Simulation summary

PET-OMat-S (machine-learned potential) gives Al2SiZr [I4/mmm] a formation energy from the elements of -0.5 eV/atom.

mBEEF predicts that FeHf3Se2Zr3 [P31m] (remark: doubtful: it includes the strain energy of another functional's geometry) has a formation energy from the elements of -0.6 eV/atom.

r²SCAN+SOC predicts that NbPtSi [Pnma] (remark: doubtful: it includes the strain energy of another functional's geometry) has a formation energy from the elements of -0.9 eV/atom.

optPBE-vdW gives AgAu2Ca4Pd [R-3m] (remark: doubtful: it includes the strain energy of another functional's geometry) a formation energy from the elements of -0.7 eV/atom.

r²SCAN predicts that ordered In0.75Ga0.25Sb0.25As0.75 [Pm] has a formation energy from the elements of -0.3 eV/atom.

SevenNet-0 (machine-learned potential) predicts that F6TiY [Fm-3m] has a formation energy from the elements of -3.6 eV/atom.

TM gives Ir5NbTa3 [Imm2] (remark: doubtful: it includes the strain energy of another functional's geometry) a formation energy from the elements of -0.6 eV/atom.

HSE gives Bi2Cs4O5 [Cm] a formation energy from the elements of -1.3 eV/atom.

r²SCAN predicts that Na2P2Th [P-3m1] has a formation energy from the elements of -1.1 eV/atom.

PET-MAD-S 1.6 (machine-learned potential) gives CHf2Mg [R3m] a formation energy from the elements of -0.6 eV/atom.

r²SCAN+rVV10 predicts that Co3FeNi8 [P-31m] has a formation energy from the elements of 0.0 eV/atom.

r²SCAN predicts that RuB [P-6m2] has a formation energy from the elements of -0.4 eV/atom.

r²SCAN gives In2N5Sc2Y [C2/m] a formation energy from the elements of -1.2 eV/atom.

HSE gives TiO2 (titanium(IV) oxide) [P63/mmc] a formation energy from the elements of -3.2 eV/atom. In experiments on TiO2 (phase not stated), the formation enthalpy is -944.7 kJ/mol (298 K).

r²SCAN predicts that Au3Ca8Pd3Zn2 [Fmm2] has a formation energy from the elements of -0.7 eV/atom.

r²SCAN predicts that AlAuTa2 [I4/mmm] has a formation energy from the elements of -0.3 eV/atom.